{"compound": "FeSn₄", "space_group": "#123", "method": "r2SCAN", "hyperbolic window width ΔE [eV]": 0.00, "chroma √(a*² + b*²)": 1, "L* colour parameter": 88, "a* (CIE 1976 L*a*b*)": 0.00, "yellowness (b*)": -1, "smallest eigenvalue of the plasma frequency tensor [eV]": 4.27}
{"compound": "Ti₃MoGa₂", "space_group": "#65", "method": "r2SCAN", "hyperbolic window width ΔE [eV]": 0.00, "chroma √(a*² + b*²)": 2, "L* colour parameter": 79, "a* (CIE 1976 L*a*b*)": -1, "yellowness (b*)": 2, "smallest eigenvalue of the plasma frequency tensor [eV]": 2.25}
{"compound": "FeCo5Ga4", "space_group": "P4/mmm", "method": "r2SCAN", "hyperbolic window width ΔE [eV]": 0.00, "chroma √(a*² + b*²)": 2, "L* colour parameter": 77.3, "a* (CIE 1976 L*a*b*)": -2, "yellowness (b*)": 1, "smallest eigenvalue of the plasma frequency tensor [eV]": 2.29}
{"compound": "Fe₅Si", "space_group": "#164", "method": "r2SCAN", "hyperbolic window width ΔE [eV]": 0.00, "chroma √(a*² + b*²)": 7, "L* colour parameter": 78, "a* (CIE 1976 L*a*b*)": 5, "yellowness (b*)": 5, "smallest eigenvalue of the plasma frequency tensor [eV]": 4.31}